Simulation summary

According to HSE06 on r2SCAN geometries, a Zn atom (bonded to 4 O at 1.88 to 2.10 Å) in amorphous InGaZnO4 (cooled at 3 K/ps) (defect-free, quenched sample 4) (remark: such values missed their lab check; a learned potential made the glass) has a quadrupole coupling C_Q of ⁶⁷Zn of 35.5 MHz.